First-principles data

Task: estimate the r2SCAN result for zinc blende Zn0.67Mg0.33O with Sc on 4.17% of the cation sites and compensating vacancies on 2.08% of the cation sites (stress-free, one quasi-random Zn29Mg16Sc2O48 cell) (remark: not checked against measurements).
Answer: lattice parameter a 4.569 angstrom

Q: What does r²SCAN+rVV10 give for a (111) superlattice composed of the perovskites CaTiO3 and CaZrO3 (stress-free P21/c phase, 1/1 cation-plane repeat, referred to the pseudocubic cell with a ≤ b ≤ c) (remark: not checked against measurements)?
A: The lattice parameter a is 3.899 angstrom, the length of lattice vector b is 3.911 angstrom, the unit-cell dimension c is 3.911 angstrom, the V/f.u. is 59.61 Å^3, the mean octahedron–anion–octahedron bond angle is 149.2 degrees and the max. cell-angle deviation from 90° is 1.6 degrees.

Q: What does HSE06 give for wurtzite GaN with Zn on 37.5% of the cation sites and Mo on 12.5% of the cation sites (stress-free, one quasi-random Ga24Zn18Mo6N48 cell) (remark: not checked against measurements; only r2SCAN+rVV10 found the lowest electronic state)?
A: The lattice parameter a is 3.259 angstrom and the cell length c is 5.254 angstrom.

Q: What does PBEsol give for a (110) superlattice composed of the perovskites BaTiO3 and CaTiO3 (1 and 1 cation planes in turn, stress-free, space group Amm2, pseudocubic axes a ≤ b) (remark: not checked against measurements; functionals give different forms of the perovskite cell)?
A: The lattice parameter a is 3.821 angstrom, the length of lattice vector b is 4.242 angstrom, the unit-cell dimension c is 3.829 angstrom, the V/f.u. is 62.07 Å^3 and the mean octahedron–anion–octahedron bond angle is 162.1 degrees.

Task: estimate the r2SCAN result for yttrium-doped Al0.67Sc0.33N, hexagonal BN-like polymorph with planarity enforced, 16.7% cation-site doping (wz (0001) in-plane lattice, ε_∥ = +1%, 1 SQS, Al24Sc16Y8N48) (remark: not checked against measurements).
Answer: lattice parameter a 3.438 angstrom and cell length c 4.618 angstrom

Q: What does PBEsol give for held-flat layered hexagonal Al0.75Sc0.25N with O on the anion sublattice (6.25% of sites) and compensating vacancies on the cation sublattice (2.08% of sites) (wz (0001) in-plane lattice, ε_∥ = +3%, 1 SQS, Al35Sc12N45O3) (remark: not checked against measurements)?
A: The lattice parameter a is 3.325 angstrom and the cell length c is 4.319 angstrom.

Task: estimate the LDA result for (Na, Y)-codoped ZnO in the rocksalt structure (25% and 25% of cation sites, respectively) (stress-free, Zn24Na12Y12O48 SQS supercell, one configuration) (remark: not checked against measurements).
Answer: lattice parameter a 4.478 angstrom

Task: estimate the r²SCAN+rVV10 result for anatase TiO2 co-doped with 1 Gd substituting for Ti and 1 interstitial H per 16 formula units (lowest-energy configuration found, zero stress, space group Pm, axes of the ideal anatase cell with a ≤ b) (remark: not checked against measurements).
Answer: lattice parameter a 3.792 angstrom, length of lattice vector b 3.802 angstrom, unit-cell dimension c 9.760 angstrom, V/f.u. 35.18 Å^3 and max. cell-angle deviation from 90° 0.4 degrees

Task: estimate the PBEsol result for TiO2:Sc,P (rutile, 1 Sc_Ti + 1 P_Ti in 16 f.u.) (most stable of the configurations tested, unstressed, monoclinic Cm, axes as in ideal rutile with a ≤ b) (remark: not checked against measurements).
Answer: lattice parameter a 4.573 angstrom, length of lattice vector b 4.573 angstrom, unit-cell dimension c 2.939 angstrom and V/f.u. 30.73 Å^3

Task: estimate the LDA result for AlN:Mg,W (12.5 and 4.17 cat%, respectively), layered hexagonal structure with the layers fixed flat (stress-free, Al40Mg6W2N48 SQS supercell, one configuration) (remark: not checked against measurements).
Answer: lattice parameter a 3.317 angstrom and cell length c 4.154 angstrom

Task: estimate the LDA result for Hf0.5Zr0.5O2:(Sc,F) in the polar Pca2₁ phase, 3.12% cation-site Sc and 1.56% anion-site F (stress-free, Zr16Hf15ScO63F SQS supercell, one configuration) (remark: not checked against measurements).
Answer: lattice parameter a 5.196 angstrom, unit-cell dimension along the b axis 4.996 angstrom and cell length c 5.017 angstrom

Q: What does LDA give for perovskite BaZrO3 with 1 Bi and 1 K co-substituted on the Ba site in 8 formula units (unstressed, most stable arrangement identified, Pm space group, pseudo-cubic notation with a ≤ b ≤ c) (remark: not checked against measurements)?
A: The lattice parameter a is 4.118 angstrom, the length of lattice vector b is 4.146 angstrom, the unit-cell dimension c is 4.158 angstrom, the V/f.u. is 70.97 Å^3, the mean octahedron–anion–octahedron bond angle is 169.5 degrees and the max. cell-angle deviation from 90° is 0.3 degrees.

Task: estimate the r2SCAN result for (Zn, Ge)-codoped GaN in the rocksalt structure (25% and 25% of cation sites, respectively) (stress-free, Ga24Zn12Ge12N48 SQS supercell, one configuration) (remark: not checked against measurements).
Answer: lattice parameter a 4.239 angstrom

Task: estimate the PBEsol result for (Zn, Hf)-codoped Al0.75Sc0.25N in the rocksalt structure (4.17% and 4.17% of cation sites, respectively) (stress-free, Al32Sc12Hf2Zn2N48 SQS supercell, one configuration) (remark: not checked against measurements).
Answer: lattice parameter a 4.208 angstrom

Task: estimate the PBEsol result for rutile-phase TiO2 containing 2 Ga in place of Ti and 1 vacant O site per 8 formula units ((110) film commensurately strained to a RuO2 substrate, minimum-energy configuration among those examined, P1, ideal rutile axes ordered a ≤ b) (remark: not checked against measurements; for one orientation of the dopants; the film keeps a shear from its dopants' order).
Answer: lattice parameter a 4.496 angstrom, length of lattice vector b 4.507 angstrom and unit-cell dimension c 3.094 angstrom

Q: What does HSE06 give for polar orthorhombic (Pca21) HfO2 with Sc on 6.25% of the cation sites and H on 3.12% of the anion sites (stress-free, one quasi-random Hf30Sc2O62H2 cell) (remark: not checked against measurements)?
A: The lattice parameter a is 5.235 angstrom, the unit-cell dimension along the b axis is 5.031 angstrom and the cell length c is 5.064 angstrom.

Q: What does r²SCAN+rVV10 give for a (001) superlattice composed of the perovskites SrZrO3 and BaZrO3 (repeated bilayers of 1 and 1 cation planes, free of stress, P21/m symmetry, pseudocubic axes chosen so that a ≤ b) (remark: not checked against measurements; its symmetry isn't settled)?
A: The lattice parameter a is 4.133 angstrom, the length of lattice vector b is 4.170 angstrom, the unit-cell dimension c is 4.146 angstrom, the V/f.u. is 71.46 Å^3, the mean octahedron–anion–octahedron bond angle is 163.7 degrees and the max. cell-angle deviation from 90° is 0.2 degrees.

Task: estimate the PBEsol result for cation-anion co-doped bulk AlN in the graphite-like hexagonal phase (sheets held planar, Zn replacing 4.17% of cations and O replacing 4.17% of anions) (stress-free, Al46Zn2N46O2 SQS supercell, one configuration) (remark: not checked against measurements).
Answer: lattice parameter a 3.305 angstrom and cell length c 4.161 angstrom

Task: estimate the PBEsol result for zinc blende ZnO with Ge on 2.08% of the cation sites and compensating vacancies on 2.08% of the cation sites (stress-free, one quasi-random Zn46GeO48 cell) (remark: not checked against measurements).
Answer: lattice parameter a 4.549 angstrom

Q: What does PBEsol give for rock salt GaN with Mg on 16.7% of the cation sites and Ge on 16.7% of the cation sites (stress-free, one quasi-random Ga32Mg8Ge8N48 cell) (remark: not checked against measurements)?
A: The lattice parameter a is 4.231 angstrom.

Q: What does PBEsol give for rutile-phase TiO2 containing 2 Y in place of Ti and 1 vacant O site per 8 formula units (lowest-energy configuration found, (101) film coherently strained to MoO2, space group P1, ideal rutile axes) (remark: not checked against measurements; the film keeps a shear from its dopants' order)?
A: The lattice parameter a is 4.680 angstrom, the length of lattice vector b is 4.855 angstrom and the unit-cell dimension c is 3.118 angstrom.

Q: What does PBEsol give for cation-codoped polar orthorhombic Hf0.5Zr0.5O2 containing Ga (6.25% of cation sites) and P (6.25% of cation sites) (stress-free, Hf14Zr14Ga2P2O64 SQS supercell, one configuration) (remark: not checked against measurements)?
A: The lattice parameter a is 5.259 angstrom, the unit-cell dimension along the b axis is 5.012 angstrom and the cell length c is 5.073 angstrom.